First-principles data

HfZrTiCN2 (#38)
functional: PBE
HfZr2CN2–HfTi2CN2 mixing energy (I4mm endmembers as reference): 32.43 meV per atom

Hf2ZrTi3C2N4 (#38)
functional: PBE
HfZr2CN2–HfTi2CN2 mixing energy (I4mm endmembers as reference): 35.88 meV per atom